HSE06 on r2SCAN geometries predicts that an O atom (neighbours Zn at 2.13 Å (which has 4 O), In at 2.16 Å (5 O), In at 2.16 Å (4 O), In at 2.28 Å (5 O); 2.83 Å from the defect) at an O vacancy (charge +2; the missing O was bonded to 3 In; nearest metals In at 2.2 Å, In at 2.3 Å, In at 2.4 Å, Zn at 2.8 Å and Ga at 3.4 Å) in amorphous InGaZnO4 quenched at 3 K/ps (remark: such values missed their lab check; a learned potential made the glass; includes a lasting rearrangement of the glass) has a quadrupole coupling C_Q of ¹⁷O of -3.45 MHz and a field-gradient asymmetry η of 0.89.

TASK predicts that In on Si's site near the interface of HfO2/SiO2 on Si0.75Ge0.25(001) strained to Si (3.0 Å into the Si0.75Ge0.25 from interface 1, its upper (001) face against SiO2) (remark: one site in one model; the same calculation in HSE06 missed its lab check) has a transition level above valence band of Si0.75Ge0.25 (0/-1) of 0.09 eV.

r2SCAN-D4//ωB97X-D3(BJ) predicts that the gas-phase dissociative electron attachment e⁻ + InCl(NEt2) → InCl + NEt2⁻ (remark: not checked against measurements) has a thermochemical threshold energy at 0 K of -0.02 eV.

ωB97X-D3(BJ) gives the first-order saddle point on the gas-phase ligand-exchange pathway from WCl6 + Al(C2H5)3 to W(C2H5)Cl5 + Al(C2H5)2Cl (on the singlet potential energy surface) a W-Cl distance (breaking bond) of 2.47 Å, a W-Cl Mayer bond order (breaking bond) of 0.67, a Al-C distance (breaking bond) of 2.05 Å, a Al-C Mayer bond order (breaking bond) of 0.71, a W-C distance (forming bond) of 3.14 Å and a W-C Mayer bond order (forming bond) of 0.35.

ωB97M-V/SMD//B3LYP-D4 with 12 explicit outer waters gives aqueous [Co(CO3)(H2O)4] (octahedral, quartet, ligand bound by 2 O; ligand, in any protonation state: carbonate) a total intrinsic atomic orbital charge on the outer waters of 0.09 e.

PBE0-D3(BJ) gives gaseous AgCl(SMe2) a dipole moment of 9.24 D, a HOMO energy of -6.89 eV, a computed HOMO-LUMO gap of 6.01 eV, a zero-point energy of 206.0 kJ/mol, a standard entropy at 298 K of 389 J/(mol K) and a harmonic wavenumber of the strongest infrared band of 1465 cm-1.

r²SCAN predicts that a free-standing (100) slab, 2.99 nm thick, of Al (Fm-3m) (15 ML thick) has a relaxed interlayer spacing (layers 1 and 2 from the top) of 2.011 Å, a relaxed interlayer spacing (layers 2 and 3 from the top) of 2.007 Å and a relaxed interlayer spacing (layers 3 and 4 from the top) of 1.985 Å.

r²SCAN predicts that C on O's site in a stack of amorphous HfO2 and amorphous SiO2 between TiN(001) electrodes with 1.7 more O per nm² (interface 1 (with the amorphous HfO2), 2.1 Å from the electrode's outermost plane, site with 2 Hf + 1 Ti neighbours, 8.6×10¹³ per cm²) (remark: one site in one model) has a number of Bader electrons that the electrode gains from the defect of -0.60, a length of the C atom's shortest bond, to Ti of 1.87 Å and a Bader charge of the C atom of -1.63 e.

GGA-PBEsol gives the polar Pca2₁ phase of HfO2 with 12.5 cat.% Bi and compensating vacancies on 3.12% of O sites (at zero stress, single quasirandom Hf28Bi4O62 supercell without domain walls, tensor axes: 1 long axis, 3 along P (P = 0 in fluorite)) (remark: not checked against measurements) a piezoelectric constant d33 of -2.4 pm/V, a piezoelectric constant d31 of -4.6 pm/V, a piezoelectric constant d32 of -2.8 pm/V, a piezoelectric constant d15 of -9.5 pm/V, a piezoelectric constant d24 of 7.9 pm/V and a piezoelectric constant d33,f of a clamped film (along c) of -4.68 pm/V.

r²SCAN gives an In atom (neighbours O at 2.08, 2.12, 2.15, 2.16 and 2.24 Å; nearest metal Zn at 3.17 Å; 2.75 Å from the defect) at interstitial H (charge 0; as H on metal; nearest metals Zn at 1.8 Å, In at 2.3 Å, In at 2.8 Å, Zn at 3.0 Å and Ga at 3.1 Å) in a-InGaZnO (In:Ga:Zn = 3:1:2) (remark: a learned potential made the glass; the structure isn't a minimum in HSE06; this method's Ga and In couplings were 30 to 70% too small in two measured radicals; the isotropic part lacks core polarization; this form is never the stable one in HSE06) an isotropic ¹¹⁵In hyperfine coupling of -68.5 MHz, a principal ¹¹⁵In hyperfine value (smallest in size) of -66.9 MHz, a principal ¹¹⁵In hyperfine value (middle in size) of -67.7 MHz and a principal ¹¹⁵In hyperfine value (largest in size) of -71.0 MHz.

LAK on r2SCAN geometries gives a Ga atom (bonded to 4 O; 3.23 Å from the defect) at interstitial H (charge -1; as H on metal; nearest metals Zn at 1.6 Å, In at 2.1 Å, Ga at 2.4 Å, Ga at 3.1 Å and Ga at 3.2 Å) in a-InGaZnO (In:Ga:Zn = 1:3:2) (remark: such values missed their lab check; a learned potential made the glass; usually not the lowest form at this charge; includes a lasting rearrangement of the glass) a quadrupole coupling C_Q of ⁷¹Ga of 18.6 MHz.

transition-state theory on r2SCAN+rVV10 predicts that the reaction O-H* + MoO2Cl2 → O-MoO2Cl* + HCl at a full inhibitor layer of butanal (bound by butanal + H* → C4H9O*; 3.0 per nm²) on hydroxylated m-ZrO2(-111) with 4.5 bridging OH/nm² (supercell area 1.33 nm², p_gas = 10 Pa) (remark: not checked against measurements; a lower path may exist; from a constrained structure, not a true saddle; other bonds change too; the top may be a constrained point on the way into the layer; with estimated vibrations) has a log10 of the net rate per site in s⁻¹, ignoring competing reactions (250 °C) of 2.7, a log10 of the net rate per site in s⁻¹, ignoring competing reactions (400 °C) of 1.9 and a log10 of the net rate per site in s⁻¹, ignoring competing reactions (550 °C) of 1.4.

PBE0-D3(BJ)//ωB97X-D3(BJ) gives gaseous Zr(OH)2 (name: dihydroxozirconium) (remark: not checked against measurements) an anion vertical detachment energy of 0.49 eV.

r2SCAN+rVV10 gives a (110)-cut slab of B1-ZnO (Fm-3m) with 12 cationic layers and vacuum on both sides (adsorbate-free) (remark: not checked against measurements) a mean cation Bader charge in cation layer 1 (counted from the surface, mean of both faces) of 1.23 e, a mean cation Bader charge in cation layer 2 (counted from the surface, mean of both faces) of 1.30 e, a mean cation Bader charge in cation layer 3 (counted from the surface, mean of both faces) of 1.32 e, a mean cation Bader charge in cation layer 4 (counted from the surface, mean of both faces) of 1.32 e, a mean cation Bader charge in cation layer 5 (counted from the surface, mean of both faces) of 1.32 e and a mean cation Bader charge in cation layer 6 (counted from the surface, mean of both faces) of 1.32 e.

harmonic transition-state theory on r2SCAN+rVV10//rev-vdW-DF2 gives the reaction (Cp)* + O* → cyclo[CCHCHCHCH]* + OH* on Mo(321) (remark: the same calculation in rev-vdW-DF2 missed its lab check on barriers) a log10 of the forward rate constant in s⁻¹ (200 °C, per site at unit coverages) of 0.5, a log10 of the forward rate constant in s⁻¹ (300 °C, per site at unit coverages) of 2.7, a log10 of the forward rate constant in s⁻¹ (400 °C, per site at unit coverages) of 4.2 and a log10 of the backward rate constant in s⁻¹ (300 °C, per site at unit coverages) of 7.1.

PBEsol (partly with r2SCAN force constants) + T-matrix and Boltzmann transport predicts that interstitial As in BN (F-43m) (charge +3, no free-carrier scattering, 1e20 defects/cm³) (remark: the same calculation in r2SCAN missed its lab check on dopants that give free carriers; the defect's scattering is probably a little low) has a lattice thermal conductivity at 200 K of 355 W/(m K), a lattice thermal conductivity at 400 K of 200 W/(m K) and a lattice thermal conductivity at 600 K of 178 W/(m K).

ωB97M-V//ωB97X-D3(BJ) gives the gas-phase dissociation Ta(NEtMe)⁻ → Ta⁻ + NEtMe (remark: not checked against measurements; an atom's spin-orbit lowering may be too small) a dissociation energy at 0 K of 3.76 eV.

r2SCAN+rVV10 gives a surface Si atom (bonded to 3 N, and to O of the adsorbate; 2.2 Å below the adsorbate-free surface's top heavy atom) beside reacted butanal (inserted into a surface Si-N bond) on amorphous Si3N4 with 4.3 NH2 and 4.3 NH per nm² (coverage 0.86 per nm²) (remark: one small patch, and a learned potential made the glass; the surface is metastable, as it has a lower form; other products may be lower) a shortest bond length Si-N of 1.70 Å, a longest bond length Si-N of 1.73 Å and a bond length Si-O (to the adsorbate) of 1.67 Å.

r2SCAN with HSE06 band edges + a hydrogenic model with r2SCAN's band mass predicts that a Cl_{O} center in anatase TiO2 (best-case growth conditions for incorporation, μ_Cl = -1.9 eV and μ_O = -3.99 eV with the elemental standard states as zero) (remark: not converged with the cell's size; not checked against measurements) has a formation energy with Fermi level at valence band top (charge 0) of 1.79 eV.

GGA-PBEsol predicts that the Σ3 (111)[1-10] symmetric tilt grain boundary in CsCl-type IrAl (uniaxial strain along the GB normal at 0 K with no lateral strain, 32-site bicrystal supercell, shortest dimension 4.2 Å, 14 Å between GBs, E_cut = 450 eV, zero strain at the clean bicrystal length, positive in tension) has a normal stress (at 0% strain) of 0.4 GPa, a normal stress (at 3% strain) of 10.1 GPa, a normal stress (at 6% strain) of 17.3 GPa, a normal stress (at 9% strain) of 22.6 GPa, a normal stress (at 12% strain) of 26.4 GPa and a normal stress (at 15% strain) of 29.0 GPa.

r2SCAN+rVV10//rev-vdW-DF2 gives the reaction MoF5* → MoF4* + F* on Si-terminated Mo5Si3(110) (remark: this method puts whole depositions too far uphill) a reaction energy (each species adsorbed separately) of -0.06 eV.

r2SCAN+rVV10//rev-vdW-DF2 gives the C2H5 + O → CH3CH + OH reaction with all species adsorbed on Ru(10-15) (remark: the same calculation in rev-vdW-DF2 missed its lab check) an activation barrier from the separately adsorbed reactants of 1.68 eV.

RPBE//rev-vdW-DF2 gives the elementary step CCHCHCHCCHC* + * → CHCCHCHCHC* + C* on Ir(111) an activation barrier from the adsorbed reactant of 1.42 eV.

r²SCAN predicts that Ti on Ge's site in rutile GeO2 (P42/mnm) (charge 0) (remark: such values missed their lab check) has an initial-state O 1s binding-energy shift from the perfect crystal (mean over 4 atoms 1.9 Å from the defect's centre) of -0.14 eV, an initial-state O 1s binding-energy shift from the perfect crystal (mean over 2 atoms 2.0 Å from the defect's centre) of -0.09 eV, an initial-state Ge 2p binding-energy shift from the perfect crystal (mean over 2 atoms 2.9 Å from the defect's centre) of -0.01 eV, an initial-state O 1s binding-energy shift from the perfect crystal (mean over 4 atoms 3.3 Å from the defect's centre) of 0.01 eV, an initial-state O 1s binding-energy shift from the perfect crystal (mean over 3 atoms 3.4 Å from the defect's centre) of 0.00 eV and an initial-state O 1s binding-energy shift from the perfect crystal (mean over 2 atoms 5.2 Å from the defect's centre) of 0.04 eV.